{"compound": "aminated monoclinic HfO₂(001) with 3.8 × 10¹⁴ cm⁻² bridging NH₂ and 3.8 × 10¹⁴ cm⁻² bridging OH", "system": "HfCl4 adsorbed on a full inhibitor layer of butanethiol (bound by BuSH + NH2* → C4H9S* + NH3; 3.8 per nm²), less one molecule per cell,, 1.06 nm² supercell", "method": "transition-state theory on r²SCAN+rVV10", "remark": "not checked against measurements; the slab has a lower form; with estimated vibrations", "Arrhenius activation energy of molecular desorption (250 °C) [eV]": 2.11, "log10 of the prefactor of molecular desorption in s⁻¹ (250 °C)": 17.9, "log10 of the rate constant of molecular desorption in s⁻¹ (150 °C)": -7.3, "log10 of the rate constant of molecular desorption in s⁻¹ (250 °C)": -2.5, "log10 of the rate constant of molecular desorption in s⁻¹ (350 °C)": 0.8}
{"compound": "clean W(110)", "system": "tricarbonyl(cycloheptatriene)molybdenum adsorbed on a full inhibitor layer of butanal (bound by butanal → C4H7O* + ½ H2; 4.0 per nm²), less one molecule per cell,, 1.48 nm² supercell", "method": "transition-state theory on r²SCAN+rVV10", "remark": "not checked against measurements; the adsorbed molecule has taken so much charge that it has all but reacted; the inhibitors move aside, over an unknown barrier; with estimated vibrations", "Arrhenius activation energy of molecular desorption (250 °C) [eV]": 3.44, "log10 of the prefactor of molecular desorption in s⁻¹ (250 °C)": 21.6, "log10 of the rate constant of molecular desorption in s⁻¹ (150 °C)": -19.4, "log10 of the rate constant of molecular desorption in s⁻¹ (250 °C)": -11.5, "log10 of the rate constant of molecular desorption in s⁻¹ (350 °C)": -6.2}
{"compound": "clean Ru(0001)", "system": "tricarbonyl(trimethylenemethane)ruthenium adsorbed on a full inhibitor layer of acetone (bound by acetone → C3H5O* + ½ H2; 4.4 per nm²), less one molecule per cell,, 1.57 nm² supercell", "method": "transition-state theory on r²SCAN+rVV10", "remark": "not checked against measurements; it binds more strongly between the inhibitors; with estimated vibrations", "Arrhenius activation energy of molecular desorption (250 °C) [eV]": 0.57, "log10 of the prefactor of molecular desorption in s⁻¹ (250 °C)": 17.6, "log10 of the rate constant of molecular desorption in s⁻¹ (150 °C)": 10.8, "log10 of the rate constant of molecular desorption in s⁻¹ (250 °C)": 12.1, "log10 of the rate constant of molecular desorption in s⁻¹ (350 °C)": 13.0}
{"compound": "amorphous SiO2 with 4.1 OH per nm²", "system": "H2O adsorbed on a full inhibitor layer of (dimethylamino)dimethyl(octyl)silane (bound by SiMe2(nOct)(NMe2) + H* → SiC10H23* + C2H7N; 2.8 per nm²), 1.45 nm² cell", "method": "transition-state theory on rev-vdW-DF2//r²SCAN+rVV10", "remark": "r2SCAN+rVV10 missed its lab check on layers' densities and losses; one patch of a glass that a learned potential made; the reference surface relaxed to a lower form; the slab has a lower form", "Arrhenius activation energy of molecular desorption (250 °C) [eV]": 0.21, "log10 of the rate constant of molecular desorption in s⁻¹ (150 °C)": 12.4, "log10 of the rate constant of molecular desorption in s⁻¹ (250 °C)": 12.9}
{"compound": "(111)-oriented TiN terminated by a full monolayer of NH instead of the next plane of nitrogen", "system": "tricarbonyl(2,3-dimethylbutadiene)ruthenium adsorbed, 0.93 nm² supercell", "method": "transition-state theory on r²SCAN+rVV10", "remark": "not checked against measurements", "Arrhenius activation energy of molecular desorption (250 °C) [eV]": 0.56, "log10 of the prefactor of molecular desorption in s⁻¹ (250 °C)": 18.1, "log10 of the rate constant of molecular desorption in s⁻¹ (150 °C)": 11.3, "log10 of the rate constant of molecular desorption in s⁻¹ (250 °C)": 12.6}